Calculated properties

formula; symmetry; case; theory; change in volume [%]
Ga4N3Sb; P3m1; at 2 GPa; r²SCAN+rVV10; -2.810
Cu2CdWO4; I4mm; at 4 GPa; DFT (PBEsol); -8.833
FIn2Sb; P-6m2; 4 GPa; rev-vdW-DF2; -11.43
cadmium zinc selenide CdZnSe2; P3m1; 2 GPa; DFT (PBEsol); -3.246